Simulation summary

hexagonal La2O3 (space group P-3m1) (+2% uniaxial strain along [11-20]) was studied in DFT (PBEsol), where its lowest optical phonon at the zone centre (negative if imaginary) equals 103.7 cm⁻¹, its mean electronic relative permittivity equals 4.875 and its long-wavelength refractive index (mean over directions) equals 2.208. When unstrained La2O3 (P-3m1) is measured, the electronic permittivity is 4 (refractive index squared) and the refractive index is 2.03 (at 589 nm).
VIr3Ga2 (space group P4/mmm, no. 123) (at 5 GPa) was studied in DFT (PBEsol), where its elastic constant C44 equals 129.3 GPa, its Poisson's ratio (Hill average) equals 0.323, its longitudinal speed of sound in a polycrystal equals 5.251 km/s, its transverse speed of sound in a polycrystal equals 2.683 km/s and its elastic Debye temperature equals 376.7 K.
PdAgSb4 (space group P4/mmm, no. 123) was studied in SevenNet-l3i5 (machine-learned potential) (remark: without LO-TO splitting), where its top optical phonon equals 113 cm⁻¹.
Within DFT (PBEsol), WAlO4 (space group C2/m) (+2.4% biaxial strain in the (001) plane, other dimensions held) is found to have an energy relative to the unstrained cell of 19.38 meV/atom and a mean in-plane stress, positive in tension of 12.87 GPa.
Within PET-OMat-S (machine-learned potential), EuAg2GeSi (space group I4mm) is found to have a lowest optical phonon at the zone centre (negative if imaginary) of 83.44 cm⁻¹.
Within DFT (PBEsol), ZnScAlSe2Te2 (space group C2, no. 5) is found to have a calculated band gap of 0.64 eV.
Within DFT (LDA), SnSiO4 (space group Cc) (remark: doubtful: it relaxed to a cell whose proportions differ from the given one's by over 8%) is found to have a hole mass (harmonic mean over directions) of 3.323 m_e.
ZrPt6Cu (space group P4/mmm) was studied in DFT (r2SCAN), where its density of states within about 0.2 eV of the Fermi level equals 0.838 states/eV per atom.
CoPt4 (space group R-3m) (spins parallel) was studied in SOGGA, where its net moment equals 0.53 μB per atom.
TiNi4Al5 (space group P4/mmm, no. 123) (-2% biaxial strain in the (001) plane) was studied in DFT (PBEsol), where its reflectance at 589 nm equals 52.23 %, its refractive index at 589 nm equals 2.417, its extinction coefficient at 589 nm equals 2.926, its refractive index at 193 nm equals 1.671 and its extinction coefficient at 193 nm equals 2.330.
Within DFT (PBEsol), SrPbBi2 (space group P4/mmm, no. 123) is found to have a bulk modulus of 44 GPa.
MgCdGe2O4 (space group Pmm2, no. 25) was studied in hybrid DFT (HSE06), where its calculated smallest direct gap equals 1.178 eV.
Within r2SCAN+D4, Be2Zn3S5 (space group R3m, no. 160) is found to have a volume of 17.3 Å³ per atom.
Within hybrid DFT (HSE06), Zn2Al3 (space group P-3m1, no. 164) (on the lattice of Au2Al3) is found to have a calculated band gap of 0.00 eV.
WTaCo3Ir (space group R3m, no. 160) was studied in MACE-MPA-0 (machine-learned potential), where its volume equals 13.2 Å³ per atom.
Zr2RhCo (space group R-3m, no. 166) was studied in hybrid DFT (HSE06), where its density of states within about 0.4 eV of the Fermi level equals 0.470 states/eV per atom and its largest spin moment on one atom equals 1.861 μB.
Within DFT (PBEsol), Ge7Si6C (space group R3m, no. 160) (at 8 GPa) is found to have a density of states within about 0.4 eV of the Fermi level of 0.097 states/eV per atom.
ZnInGaSe3Te (space group P1, no. 1) (P1 order with 50% unlike pairs) was studied in DFT (r2SCAN), where its volume equals 27.8 Å³ per atom.
Within DFT (PBEsol), Cd2Zn5S5Se2 (space group R3m, no. 160) is found to have a calculated smallest direct gap of 1.248 eV.
Within hybrid DFT (HSE06), CoAl2SeO8 (space group Cmmm) is found to have a volume of 8.8 Å³ per atom.
Within DFT (r2SCAN), Co5AlCu (space group I4mm, no. 107) (remark: doubtful: it includes the strain energy of another functional's geometry) is found to have an energy of formation of -0.03 eV per atom.
SrSbS4 (space group P-1, no. 2) was studied in DFT (PBEsol), where its hole mass (harmonic mean over directions) equals 0.952 m_e.
Within hybrid DFT (HSE06), Ti6RuTeSe (space group P-6) is found to have a calculated band gap of 0.00 eV.
Within PET-OMat-S (machine-learned potential), Sc2Ni2Ge3 (space group Cmcm) (-0.5% biaxial strain in the (001) plane) is found to have an energy relative to the unstrained cell of 0.508 meV/atom and a mean in-plane stress, positive in tension of -1.024 GPa.